DFT results

Within DFT (r2SCAN), tetragonal Pt7InSi2 (I4/mmm) is found to have an E_form of -0.66 eV/atom.
Within r²SCAN+rVV10, triclinic LiSiH6I (P1) is found to have an E_form of -0.28 eV/atom.
Within DFT (r2SCAN), orthorhombic Ni6Cu5Ga (Immm) is found to have an E_form of -0.03 eV/atom.
Within DFT (r2SCAN), cubic TiCu2Zn (F-43m) is found to have an E_form of -0.13 eV/atom.
orthorhombic PaPu2F11 (Ibam) was studied in r²SCAN+U, where its E_form equals -4.07 eV/atom.
Within DFT (r2SCAN), tetragonal Sr2Rh3CuZn4 (P-4m2) is found to have an E_form of -0.34 eV/atom.
orthorhombic SrLa5Zn6 (Cmmm) was studied in DFT (r2SCAN), where its E_form equals -0.30 eV/atom.
orthorhombic SrAu6Bi2 (Immm) was studied in DFT (r2SCAN), where its E_form equals -0.22 eV/atom.
tetragonal SrRuGa (P4/nmm) was studied in DFT (r2SCAN), where its E_form equals -0.32 eV/atom.
Within DFT (r2SCAN), V8Mn (I4/mmm) is found to have an E_form of -0.04 eV/atom.
rhombohedral W2Cr3Mn (R-3m) was studied in DFT (r2SCAN), where its E_form equals 0.23 eV/atom.
orthorhombic Mg2RuIn (Immm) was studied in DFT (r2SCAN), where its E_form equals -0.11 eV/atom.